First-principles data

compound & symmetry & case & functional & result \\
\hline
Au4Tl3 & R-3m & - & DFT (r2SCAN) & magnetization M 0.00 μB per atom \\
bismuth(III) phosphate (BiPO$_{4}$) & P3$_{1}$21, trigonal & temperature: 300 & Boltzmann equation in PET-MAD, on a structure that the potential relaxed and DFT didn't & coherence fraction κ$_{C}$/κ$_{L}$ at 300 K (MLIP, BTE) 33 %; four-phonon scattering fraction for heat-carrying phonons at 300 K (BTE, MLIP) 19 %; κ-weighted median phonon MFP (MLIP, BTE, 300 K) 7.7 nm \\